First-principles data

At the PBEsol, with the gap widened to HSE06's level, cubic ordered Cd0.25Zn0.75S (P-43m) shows an electronic permittivity with the gap widened to HSE06's of 5.2 and a static permittivity with the gap widened to HSE06's of 8.6.

According to PBEsol, with the gap widened to HSE06's, Na3AlAs2 (Ibam) has an electronic permittivity with the gap widened to HSE06's of 6.6 and a static permittivity with the gap widened to HSE06's of 14.8.

At the PBEsol, with the gap widened to HSE06's level, tetragonal ordered Mg0.5Cd0.5SiP2 (I-4) shows an electronic permittivity with the gap widened to HSE06's of 8.6 and a static permittivity with the gap widened to HSE06's of 11.1.

According to PBEsol, with the gap widened to HSE06's, chalcopyrite ZnSiP2 (I-42d) has an electronic permittivity with the gap widened to HSE06's of 9.4 and a static permittivity with the gap widened to HSE06's of 11.1.

According to PBEsol, with the gap widened to HSE06's, CdI2-type HfS2 has an electronic permittivity with the gap widened to HSE06's of 8.2 and a static permittivity with the gap widened to HSE06's of 30.6.

At the PBEsol, with the gap widened to HSE06's level, diamond cubic Si shows an electronic permittivity with the gap widened to HSE06's of 11.6 and a static permittivity with the gap widened to HSE06's of 11.6.

According to PBEsol, with the gap widened to HSE06's, tetragonal ordered ZnTe0.5Se0.5 (P-4m2) has an electronic permittivity with the gap widened to HSE06's of 6.9 and a static permittivity with the gap widened to HSE06's of 9.7.

According to PBEsol, with the gap widened to HSE06's, LiScO2 (R-3m) (carriers: electrons) has an electronic permittivity with the gap widened to HSE06's of 3.6 and a static permittivity with the gap widened to HSE06's of 22.8.